HSE run on tetragonal Pt2Si, Sn dopant on a Pt site (Sn(Pt)), on 1 of 16 sublattice sites (remark: doubtful) finished: substitution energy E_sub = 3.53 eV